First-principles data

Q: What does TASK give for the vanadium tin telluride VSn4Te10 (space group P-3m1, no. 164)?
A: The density of states within about 0.4 eV of the Fermi energy is 0.612 states/eV per atom, the spin polarization P close to the Fermi level is 21.05 % and the largest atomic spin magnetic moment is 2.464 Bohr magnetons.

Task: estimate the BEEF-vdW result for the cobalt gallium boride Co21Ga2B6 (space group Fm-3m, no. 225) (at p = 8 GPa).
Answer: density of states within about 0.4 eV of the Fermi energy 1.115 states/eV per atom, spin polarization P close to the Fermi level -47.12 % and largest atomic spin magnetic moment 1.650 Bohr magnetons